First-principles data

crystal & symmetry & system & functional & remark & substitutional energy [eV] \\
\hline
Ta5Ru3 & P4/mmm & Nb substituting for Ta (site 3 of 3), 1 in 20 & PET-OMat-S (machine-learned potential) & - & 0.2 \\
Co2FeSi & Fm-3m & Mg substituting for Fe, 1 in 8 & GGA-PBEsol & - & -0.1 \\
copper aluminium diselenide & P4$_2$/m & Cd replacing Cu, 1 of 8 replaced & r²SCAN & - & 0.5 \\
Ruddlesden–Popper Sr3Ti2O7 & I4/mmm & Ag substituting for Ti, 1 in 8 & optB88-vdW & doubtful: it includes the strain energy of another functional's geometry & 11.6 \\
Sc$_4$O & Pm-3m & Hf replacing Sc (12-fold site), 1 of 32 replaced & PET-MAD-S 1.6 (machine-learned potential) & - & 0.0 \\
Pb$_2$Ag$_5$O$_6$ & P-31m & Fe replacing Ag (3-fold site), 1 of 10 replaced & LDA & doubtful: it includes the strain energy of another functional's geometry & -1.0 \\
ZnCuAgGeTe$_4$ & I-4 & Pb replacing Ag, 1 of 4 replaced & GGA-PBEsol & - & 0.8 \\
Sc$_2$SbSe & P-6m2 & Bi replacing Sb, 1 of 12 replaced & SevenNet-0 (machine-learned potential) & - & 0.5 \\
WTiN & I4$_1$md & P replacing N, 1 of 10 replaced & HSE06 & - & 3.4 \\
CaNi4Si6 & I-42m & Sb substituting for Si (8-fold site), 1 in 18 & r2SCAN-L & doubtful: it includes the strain energy of another functional's geometry & 0.8 \\
SrTa2V2O11 & Cm & Zr substituting for V (site 2 of 2), 1 in 4 & r2SCAN+D3(BJ)-ATM & doubtful: the cell isn't fully relaxed & 0.4 \\
ZnLu$_2$O$_4$ & C2/m & Mg replacing Lu (site 2 of 2), 1 of 8 replaced & GGA-PBEsol & - & 4.8 \\
CuRh$_2$Si & Fm-3m & Ru replacing Rh, 1 of 16 replaced & GGA-PBEsol & - & 0.7 \\
hexagonal-diamond Ge & P63/mmc & Au substituting for Ge, 1 in 48 & GGA-PBEsol & - & 1.0 \\
chalcopyrite zinc tin arsenide & - & Se replacing Zn, 1 of 10 replaced & MS-PBEl & doubtful: it includes the strain energy of another functional's geometry & 2.1 \\
Zr2Ni3CuGa2 & P3m1 & Pb substituting for Ga (next to 3 Cu and 3 Ni), 1 in 8 & r²SCAN & - & 1.4 \\